First-principles data

Q: What does HSE give for the Bi_{S} defect (site 3 of 3) in mohite (Cu₂S₃Sn) (1-in-18 replacement)?
A: The ΔE_sub is 2.54 eV.

Q: What does HSE give for the As_{P} defect in orthorhombic HfP₂S₆ (space group Fdd2, #43) (1-in-8 replacement) (remark: doubtful: it includes the strain energy of another functional's geometry)?
A: The ΔE_sub is 1.04 eV.

Q: What does HSE give for the (100) surface of monoclinic CsRbS₄Sb₂ (space group C2, #5) (t_film = 15.8 Å)?
A: The ionization potential (IP) is 4.79 eV.

Q: What does GGA-PBEsol give for Sn substituting for Ti in Zr5TiN6 (space group P-3m1) (1 in 4)?
A: The ΔE_sub is 6.22 eV.